Simulation summary

With rev-vdW-DF2, we obtain for Co(CH3CH(CH3)NCHCNCH(CH3)CH3)(iPr-dad) adsorbed on Si-terminated CoSi2(111) (iPr-dad: 1,4-diisopropyl-1,4-diazabutadiene) (remark: close to its periodic image, so may depend on the cell's size) a largest C-N bond length inside the adsorbate of 1.50 Å, a largest Co-C bond length inside the adsorbate of 2.09 Å and a r(Co–N) within the adsorbate of 2.05 Å.
Calculations on Al(Me-amd)(C2H5)* on mixed Al/Ni-terminated NiAl(110) (Me-amd: N,N'-dimethylacetamidinate) with rev-vdW-DF2 yield a largest C-N bond length inside the adsorbate of 1.47 Å.
Calculations on Ti(N(CH3)2)* on Si/Ti-terminated Ti5Si3(0001) with rev-vdW-DF2 (remark: the program warned about an electronic state) yield a largest C-N bond length inside the adsorbate of 1.48 Å and a r(C–H) within the adsorbate of 1.20 Å.
Calculations on surface-bound Mo(CH3NCH2) on silicon-terminated Mo3Si(110) with rev-vdW-DF2 yield a largest C-N bond length inside the adsorbate of 1.47 Å.
Calculations on Mo(CH3C(CH2)(CH3)N)((CH3)3CN)(N(CH3)2)2 adsorbed on Si-terminated tetragonal MoSi2(112) with rev-vdW-DF2 yield a largest C-N bond length inside the adsorbate of 1.49 Å.
Calculations on NiO(dmap) adsorbed on Ni(111) (dmap: 1-dimethylamino-2-propoxide) with rev-vdW-DF2 yield a largest C-N bond length inside the adsorbate of 1.49 Å.
With rev-vdW-DF2, we obtain for CH3NCH adsorbed on Al-terminated γ-TiAl(110) a largest C-N bond length inside the adsorbate of 1.47 Å.
With rev-vdW-DF2, we obtain for Ta((CH3)3CN)(HN(CH3)2)(N(CH3)2)2(NH) adsorbed on N-terminated ε-TaN(10-11) a largest C-N bond length inside the adsorbate of 1.49 Å and a r(C–H) within the adsorbate of 1.15 Å.
With rev-vdW-DF2, we obtain for Mo(CH3C(CH2)(CH3)N)((CH3)3CN)Cl2 adsorbed on Mo(110) precovered with 6.8 N per nm² (periodic surface cell of 1.75 square nanometres) (remark: the surface itself rearranges; the layer rearranges into a higher form than its reference, and a lower one may exist) a largest C-N bond length inside the adsorbate of 1.54 Å and a largest Mo-Cl bond length inside the adsorbate of 2.61 Å.
Calculations on adsorbed (CH3)2NNH2 on Rh(111) with preadsorbed NH at 7.9 per nm² (periodic surface cell of 1.01 square nanometres) with rev-vdW-DF2 yield a largest C-N bond length inside the adsorbate of 1.46 Å and a nitrogen–nitrogen bond length in the adsorbate of 1.43 Å.
Calculations on Co(CH3N(CH3)CH2CHN(CH3)CH3)Cl2 adsorbed on Al/Co-terminated CoAl(110) with rev-vdW-DF2 (remark: some starts fell apart, so it may be short-lived) yield a largest C-N bond length inside the adsorbate of 1.48 Å, a r(Co–C) within the adsorbate of 1.92 Å, a carbon–carbon bond length in the adsorbate of 1.51 Å and a largest Co-Cl bond length inside the adsorbate of 2.45 Å.
With rev-vdW-DF2, we obtain for Al(CH3CH(CH2)CH3)2(Me-amd) adsorbed on Al/Sc-terminated Al3Sc(111) (Me-amd: N,N'-dimethylacetamidinate) a largest C-N bond length inside the adsorbate of 1.48 Å and a r(Al–N) within the adsorbate of 2.07 Å.